With HSE, we obtain for H_O (one H on an O site) in amorphous In-Ga-Zn oxide with In:Ga:Zn = 2:1:3 (averaged over sites) (remark: a learned potential made the glass; not checked against measurements) a ΔEr per H, empty vacancy (charge 0) + H2(g) → filled vacancy (charge +1), Fermi level at the conduction-band minimum, negative = exothermic of -0.49 eV and a ΔEr per H, empty vacancy (charge +2) + H2(g) → filled vacancy (charge +1), Fermi level at the conduction-band minimum, negative = exothermic of -0.41 eV.